Computed values

Formula  Symmetry  Method  Average volume per atom [Å³ per atom]
PbGe5C2  P3m1  PBEsol  17.6
In3AlGa2As6  P31m  PBEsol  25.4